{"compound": "ordered In0.8Al0.2As0.4Sb0.6", "space_group": "Cm", "method": "B3LYP", "average volume per atom [Å^3/atom]": 32}
{"compound": "Sc3Ge", "space_group": "Pm-3m", "method": "PBEsol", "average volume per atom [Å^3/atom]": 20}
{"compound": "ZnLaSi", "space_group": "P6_3/mmc", "method": "HSE06", "enthalpy of formation [eV atom⁻¹]": -0.7}
{"compound": "ordered In0.5Al0.25Ga0.25Se", "space_group": "P1", "method": "PBEsol", "B0 [GPa]": 27}
{"compound": "NbHfCo4Si4", "space_group": "Cmmm", "method": "r2SCAN", "D_calc [g/cm³]": 8.027, "mean nearest-neighbor separation [Å]": 2.332, "unit-cell parameter a [Å]": 5.162, "length of lattice vector b [Å]": 9.618, "lattice parameter c [Å]": 5.163, "mean Nb-site bond distance (CN = 16) [Å]": 2.923}
{"compound": "Ag2TlPBr6", "space_group": "R-3", "method": "optPBE-vdW", "average volume per atom [Å^3/atom]": 32}
{"compound": "Ag2CaGeS4", "space_group": "I222", "system": "+1.5% [100] uniaxial strain, lateral dimensions fixed", "method": "HSE06", "mean nearest-neighbor separation [Å]": 2.378, "minimum first-shell distance around Ca [Å]": 2.878, "longest Ca bond length in the first coordination shell [Å]": 2.878}
{"compound": "Ge3Si6C", "space_group": "Cm", "system": "+3% [001] uniaxial strain, lateral dimensions fixed", "method": "BEEF-vdW", "energy relative to the unstrained structure [meV/atom]": 10.27, "uniaxial stress (+ tensile, − compressive) [GPa]": 5.610}
{"compound": "LuCsSe2", "space_group": "P-3m1", "method": "PBEsol", "remark": "without LO-TO splitting", "highest Γ-point phonon frequency [1/cm]": 171}
{"compound": "RuLaRa2O6", "space_group": "Fm-3m", "method": "r2SCAN+rVV10", "remark": "not the ground state", "largest on-site spin moment [Bohr magnetons]": 1.804}
{"compound": "CrHf2N", "space_group": "P-3m1", "method": "AM05", "DOS within ~0.4 eV of EF [states/eV per atom]": 0.653, "largest on-site spin moment [Bohr magnetons]": 2.063}
{"compound": "YLaIn4", "space_group": "F-43m", "method": "HSE06", "average volume per atom [Å^3/atom]": 26}